Calculated properties

Formula	Space group	Case	Functional	Remark	Magnetic moment [μB/atom]	experiment
FeMn6Pd	Pmm2	-	optB88-vdW	-	0.00	-
MnZnF4	Pnc2, No. 30	-	PBEsol+U	not the ground state	0.83	-
VCo2Sn	Fm-3m, No. 225	-	r²SCAN	-	0.75	saturation moment per atom 0.302 μB (L2_1 Heusler)
Fe7Co2Al3	Immm, No. 71	Immm-type order, 67% pairs of dissimilar atoms	PBEsol+SOC	-	1.37	-
MnFe8Ni3	Pmmm	-	r²SCAN	-	2.36	-
MnFeGe	P63/mmc, No. 194	-	WC	-	0.89	-
VMoBr6	R-3, No. 148	-	HSE	-	0.62	-
CsCl-type cobalt monosilicide	-	uniaxial strain ε = +0.8% along [001]	r²SCAN	-	0.46	-
CrB2 (chromium diboride)	Cmmm, No. 65	+−+− spin arrangement	LDA	-	0.00	-
Ca3CoO6	Fm-3m, No. 225	-	r²SCAN	-	0.30	-
MnAl2	P4/mmm	spins 120° spiral	GGA-PBEsol	-	0.00	-
NbCo2	P63/mmc, No. 194	-1.5% strain along the [0001] axis, no transverse cell relaxation	r²SCAN	-	0.81	-
CrFe3Se4	P-43m, No. 215	-	r²SCAN	-	1.46	-
Hf2FeN	R3m, No. 160	-	GGA-PBEsol	-	0.19	-
MgCdCoAs2O8	P1, No. 1	(001) plane strained biaxially by +0.8%	GGA-PBEsol	-	0.23	-
Ga2CrTeO8	Cmmm, No. 65	-	r²SCAN	-	0.17	-
NbMnAs	P-62m, No. 189	-	LDA	not the ground state; doubtful: it relaxed to a cell whose proportions differ from the given one's by over 8%	0.14	-
Cs3NiO2	P42/mnm	-	N12-SX	-	0.17	-
RePtS3Se	P3m1, No. 156	-	rVV10	-	0.15	-
Os2Fe4GaSn	Amm2, No. 38	(010) plane strained biaxially by -2.4%	LDA	-	1.05	-
MnFe4Al3	P4/mmm, No. 123	uniaxial strain ε = -1% along [001]	r²SCAN	doubtful: it relaxed to a cell whose proportions differ from the given one's by over 8%	1.51	-
Mn3Fe2Co	Pm, No. 6	-	WC	-	1.51	-
CoCu3Al	I4mm, No. 107	-	GGA-PBEsol	-	0.26	-
TiNbMn4	F-43m, No. 216	-	r²SCAN	doubtful	0.90	-